Computed values

## PdNa₂RbO₂ [Pnnm]
HSE results
computed band gap: 1.82 eV

## HfRhPtIn [I-4m2]
r²SCAN results
σ_abs/V for a small spherical nanoparticle in water at λ = 400–700 nm: 11 μm²/μm³
σ_abs/V for a small spherical nanoparticle in water at λ = 700–1350 nm: 3.9 μm²/μm³

## SnY₂CaN [P4/mmm]
r²SCAN results
average Ca Bader charge: 1.31 e
average Y Bader charge: 1.56 e
average Sn Bader charge: -2.39 e
average N Bader charge: -2.05 e

## NaN₂O₈ [P1̄]
r2SCAN+rVV10 results
conduction-band mass along the layers: 30 m_0
electron effective mass mn* (density of states): 20 m_0
effective density of states in the conduction band at 300 K: 2.3e+21 per cm³
spacing of the two lowest conduction bands in the spin channel of the CBM: 1.37 eV
hole effective mass: 6.3 m_0
in-plane effective mass of holes: 8.2 m_0

## PdYBaSe₃ [P2₁/m]
r2SCAN+rVV10 results
σ_abs/V for a small spherical nanoparticle in water at λ = 400–700 nm: 6.1 μm²/μm³
σ_abs/V for a small spherical nanoparticle in water at λ = 700–1350 nm: 3.2 μm²/μm³

## SnPtRhTi [I4̄m2]
r²SCAN results
average Bader volume per Ti atom: 9.8 Å³
average Bader volume per Rh atom: 17.7 Å³
average Bader volume per Pt atom: 20.3 Å³
average Bader volume per Sn atom: 16.3 Å³

## magnesium telluride (MgTe) [Cmcm]
r2SCAN+rVV10 results
heat of formation: -0.90 eV/atom
observed: MgTe (wurtzite, P63mc): formation enthalpy -209.2 kJ/mol (298 K)

## CsLiHfF6 [P-31c]
r²SCAN results
heat of formation: -3.68 eV/atom

## Al₂Mo₃W₃ [R32]
r²SCAN results
EFG Vzz (W): 14.5 ×10²¹ V/m²
η of the EFG at W: 0.02
EFG Vzz (Mo): 6.93 ×10²¹ V/m²
η of the EFG at Mo: 0.01
Mo NQCC (absolute value): 3.69 MHz
highest-frequency Mo NQR line: 1.11 MHz

## NaRuF5 [C2/c]
r2SCAN shifted to the HSE06 gap results
long-wavelength refractive index: 1.62
optical permittivity ε_opt: 2.61
n at 589 nm: 1.66
long-wavelength birefringence: 0.082
birefringence (λ = 589 nm): 0.140
Abbe value: 16

## U₄GdN₄S₅ [I4/mmm]
r²SCAN results
local magnetic moment on Gd: 6.96 μ_B
local magnetic moment on N: 0.13 μ_B

## Cr₄WHf [F4̄3m]
r²SCAN results
DOS at the Fermi level (SOC included): 0.82 per eV per atom
atomization energy per atom with SOC: 4.42 eV/atom

## Bi₂TiZr₃ [Immm]
r²SCAN results
EFG Vzz (Ti): -4.67 ×10²¹ V/m²
η of the EFG at Ti: 0.04
Ti NQCC (absolute value): 27.9 MHz
highest-frequency Ti NQR line: 5.97 MHz
EFG Vzz (Bi): 0.52 ×10²¹ V/m²
η of the EFG at Bi: 0.65

## UFrSbO₆ [Imma]
r²SCAN results
computed minimum direct band gap: 1.94 eV
computed Eg^SOC: 1.70 eV
computed lowest direct energy gap with spin–orbit effects: 1.73 eV

## MgLaON [Pmc2₁]
r²SCAN results
hole effective mass along the c axis: 0.38 m_0
hole effective mass along the a axis: 9.0 m_0
effective mass of holes in the b direction: 28 m_0

## C2H8Cl3CuN [C2/c]
r2SCAN+rVV10 shifted to the HSE06 gap results
long-wavelength refractive index: 1.71
optical permittivity ε_opt: 2.93
n at 589 nm: 1.76
long-wavelength birefringence: 0.157
birefringence (λ = 589 nm): 0.195
Abbe value: 16